First-principles data

HSE06+D3(BJ) predicts that Bi2P2Te4IBr3 (Cm) has a directional harmonic mean hole mass ⟨1/m$_h$*⟩⁻¹ of 1.150 mₑ, a shear modulus (VRH average) of 12.85 GPa, a VRH Young's modulus of 32.97 GPa, a highest zone-center phonon frequency of the computed cell of 319.6 cm⁻¹, an excess enthalpy over a mechanical mixture of Pm BiPTe$_2$I$_2$ and Pm BiPTe$_2$Br$_2$ of 2.318 meV/atom and a Hill-averaged Poisson ratio of 0.283.